Calculated properties

Formula  Symmetry  Case  Method  Remark  Result
Si0.75Ge0.25(001)/SiO2 interface with Si0.75Ge0.25 pseudomorphically strained to Si  -  Si dangling bond (backed by two Si and one Ge, a centre of the Pb family) near the interface, 0.9 Å into the Si0.75Ge0.25 from interface 1, total charge 0, reaction: Si-H + H′2 → Si-H′ + HH′  r²SCAN+rVV10 + transition-state theory with a kT/h prefactor  one path at one site in one model; the same calculation in HSE06 missed its lab check  base-10 logarithm of the zero-point-corrected forward rate in s⁻¹ at 125 °C -18.1; base-10 logarithm of the zero-point-corrected forward rate in s⁻¹ at 400 °C -5.2; log10 k_−1 (k_−1 in s⁻¹, reverse step, ZPE-corrected) at 125 °C -16.9; log10 k_−1 (k_−1 in s⁻¹, reverse step, ZPE-corrected) at 400 °C -4.5
Mo1 Si2  I4/mmm  [100](011) slip, slip between atomic layers 0.97 Å apart, 2% in-plane biaxial tension  RPBE on r²SCAN geometries  not checked against measurements  γ_us (normal relaxation only) 1673 mJ/m²
gas-phase ion-pair formation e⁻ + nPrNH2 → NH2CH2CH2⁺ (rearranged) + CH3⁻ + e⁻  -  parent molecule: propylamine  ωB97M-V//ωB97X-D3(BJ)  not checked against measurements  thermochemical threshold at 0 K 8.92 eV
wz-AlN:Mg,Ta with 25% Mg and 12.5% Ta as percentages of all cation sites  -  (0001) film, +1% biaxial strain, one Al30Mg12Ta6N48 SQS, single-domain  r2SCAN meta-GGA  not checked against measurements  C11 295 GPa; C12 117 GPa; C13 109 GPa; C33 206 GPa; C44 100 GPa
a-InGaZnO (In:Ga:Zn = 4:2:3)  -  In atom (bonded to 6 O; 3.45 Å from the defect) at interstitial H (charge -1; as H on metal; nearest metals In at 1.8 Å, In at 2.1 Å, Zn at 2.5 Å, Ga at 2.5 Å and Zn at 3.2 Å)  HSE06 on r²SCAN geometries  such values missed their lab check, which had only other elements; a learned potential made the glass; usually not the lowest form at this charge; the sign means little, as η is near 1  C_Q (e²qQ/h) of ¹¹⁵In -204 MHz
bare CoSi2(111), ending in a Si-Co-Si trilayer  -  MoO2Cl2 adsorbed, 1.10 nm² cell  rev-vdW-DF2//r²SCAN+rVV10  not checked against measurements; the adsorbed molecule has a nearly broken bond  molecular adsorption energy (negative if bound) -2.77 eV
NH2/NH3-terminated AlN(0001) (3:1, one ligand on every top Al) after HF adsorption at 4.0 nm⁻²  -  removal of one surface atom as AlF3(g), surface area of 1.00 nm² per cell  r²SCAN+rVV10  not checked against measurements; an upper bound; the polar slab has an unscreened field  E_removal (easiest site found, any ligands from the surface) 8.63 eV
polar orthorhombic (Pca21) HfO2 with Ba on 3.12% of the cation sites and compensating vacancies on 1.56% of the O sites  -  (001) film at -3% biaxial strain, one quasi-random Hf31BaO63 cell, uniform polarization reversal through the tetragonal structure  r²SCAN+rVV10  not checked against measurements  ΔE_sw (switching barrier) 111.2 meV per formula unit; relative energy of the reversed state (initial state = 0, dopants not redistributed) 67.5 meV per formula unit; spontaneous polarisation along c, taken as half the switched charge 56.9 μC cm⁻²